Calculated properties

tin diselenide, two-dimensional structure, +1% equibiaxial in-plane strain
functional: RPBE
conduction band minimum below the vacuum level: 4.94 eV